DFT results

Compound & Space group & Theory & Remark & Directionally averaged hole effective mass (harmonic mean) [m₀] \\
\hline
ZrSn2S6 & C2/m, No. 12 & DFT (LDA) & - & 1.082 \\
Au2In2SeS3 & C2 & DFT-PBEsol & doubtful & 0.931 \\